First-principles data

r2SCAN run on BaNb6AgO9 (I2_12_12_1), two solute atoms far from each other finished: DOS within ~0.4 eV of EF = 0.327 states/eV per atom, E(pair) − E(isolated defects) = 0.067 eV
r2SCAN run on CoNi3Cu6 (C2) finished: DOS within ~0.4 eV of EF = 0.674 states/eV per atom, near-EF spin polarization = -49.91 %, highest spin moment of any atom = 1.996 μ_B, mixing energy relative to Co2Cu3 and Ni2Cu3 in the Immm structure = -3.372 meV atom⁻¹